Mg7Sb (Fm-3m), Cd-for-Mg substitution (Cd_Mg) (next to 12 Mg), 1/28 substitution by r2SCAN → substitutional energy -0.46 eV